Calculated properties

CsCl-type OsTi (110)
functional: RPA, on RPBE's structures
RPA adsorption energy of CO: -2.11 eV

Rh6NdSb4 (0001) (space group P-6m2, No. 187)
functional: RPA, on RPBE's structures
RPA adsorption energy of CO: -2.07 eV

Ru2Mg3La3 (100) (space group C2/m, No. 12)
functional: RPA, on RPBE's structures
RPA adsorption energy of CO: -1.54 eV

Ga3Y3Si (001) (space group Imm2, No. 44)
functional: RPA, on RPBE's structures
RPA adsorption energy of CO: -1.02 eV

Ti4ON (010) (space group Cmmm, No. 65), sites: 2
functional: RPA, on RPBE's structures
RPA adsorption energy of CO: -2.28 eV

GaIr2Sm2 (112) (space group Immm, No. 71)
functional: RPA, on RPBE's structures
RPA adsorption energy of CO: -1.32 eV

dimolybdenum carbide (Mo2C) (space group P-31m, No. 162), (10-11) slab
functional: RPA, on RPBE's structures
RPA adsorption energy of CO: -2.01 eV

Sn2AgTe3 (103) (space group Immm, No. 71), sites: 1
functional: the study of adsorption in the RPA (on RPBE's orbitals and r2SCAN+rVV10's structures)
RPA adsorption energy of CO: 0.07 eV

Sr2AgHg (space group Amm2), (001) surface
functional: RPA, on RPBE's structures
remark: relaxed again to a volume 11% larger than its try's
RPA adsorption energy of CO: -0.15 eV

B2 NiGa (space group Pm-3m), (110) surface, sites: 1
functional: RPA, on RPBE's structures
RPA adsorption energy of CO: -0.61 eV

TiTaAl6 (space group P4/mmm), (112) surface
functional: RPA, on RPBE's structures
RPA adsorption energy of CO: -1.60 eV

CrTiC2 (10-14) (space group R-3m, No. 166), sites: 2
functional: RPA, on RPBE's structures
RPA adsorption energy of CO: -0.48 eV

IrNiTb2 (001) (space group P21/m, No. 11)
functional: RPA, on RPBE's structures
RPA adsorption energy of CO: -1.68 eV

zircon-type ZrSiO4 (100), sites: 1
functional: the study of adsorption in the RPA (on RPBE's orbitals and r2SCAN's structures)
RPA adsorption energy of CO: -0.42 eV

Ni2CaAs2 (114) (space group I4/mmm, No. 139)
functional: RPA, on RPBE's structures
RPA adsorption energy of CO: -1.02 eV

MgScB (0001) (space group P-3m1, No. 164)
functional: RPA, on RPBE's structures
RPA adsorption energy of CO: -2.16 eV

Nb2Zr2C3 (31-1) (space group C2/m, No. 12)
functional: RPA, on RPBE's structures
RPA adsorption energy of CO: -1.87 eV

Co3Mg2Si (0001) (space group P63/mmc, No. 194), sites: 2
functional: RPA, on RPBE's structures
RPA adsorption energy of CO: -1.11 eV

K3InP2 (space group Ibam), (010) surface, sites: 1
functional: RPA, on RPBE's structures
remark: relaxed again to a volume 8% larger than its try's
RPA adsorption energy of CO: -0.08 eV

Nb2BC (010) (space group Cmcm, No. 63)
functional: RPA, on RPBE's structures
RPA adsorption energy of CO: -3.05 eV

Rh2LaGe (010) (space group Cmcm, No. 63)
functional: RPA, on RPBE's structures
RPA adsorption energy of CO: -1.39 eV

L12 Rh3Ta (111)
functional: RPA, on RPBE's structures
RPA adsorption energy of CO: -1.72 eV

rock-salt ZrN (space group Fm-3m), (100) surface, sites: 2
functional: RPA, on RPBE's structures
RPA adsorption energy of CO: -0.57 eV

pyrophanite (MnTiO3) (space group R-3), (0001) surface, sites: 1
functional: RPA, on RPBE's structures
RPA adsorption energy of CO: -0.05 eV
RPA adsorption energy of H2O: -0.70 eV
CO adsorption energy minus H2O adsorption energy in the random phase approximation: 0.65 eV

GaBe2Ru2 (001) (space group I4/mmm, No. 139), sites: 2
functional: RPA, on RPBE's structures
RPA adsorption energy of CO: -1.56 eV

In3Pd2Hf3 (10-10) (space group P-62m, No. 189)
functional: RPA, on RPBE's structures
RPA adsorption energy of CO: -1.80 eV

CdAg4Sm (111) (space group F-43m, No. 216), sites: 2
functional: RPA, on RPBE's structures
RPA adsorption energy of CO: -0.71 eV

HfSc2N3 (11-22) (space group P-3m1, No. 164)
functional: RPA, on RPBE's structures
RPA adsorption energy of CO: -1.54 eV

α-titanium (0001), sites: 2
functional: RPA, on RPBE's structures
RPA adsorption energy of CO: -3.07 eV

HfWSi (space group Pnma), (001) surface
functional: RPA, on RPBE's structures
RPA adsorption energy of CO: -2.34 eV

Ni2CaSi2 (001) (space group I4/mmm, No. 139)
functional: RPA, on RPBE's structures
RPA adsorption energy of CO: -1.05 eV

Zr10Ga3Sb3 (space group P-62m), (10-10) surface
functional: RPA, on RPBE's structures
RPA adsorption energy of CO: -2.05 eV